Simulation summary

Calculations on W at the Hf position in zircon-type HfSiO4 with DFT (r2SCAN) (remark: the spin is unsure) yield a W local moment for q = -1 (PAW sphere) of 2.58 μ_B.
Calculations on W at the La position in cubic La2O3 in #206 (Wyckoff position 24d, coordinated by 6 O at an average distance of 2.45 Å) with DFT (r2SCAN) (remark: the spin is unsure) yield a W local moment for q = 0 (PAW sphere) of 0.68 μ_B and a W local moment for q = -1 (PAW sphere) of 1.41 μ_B.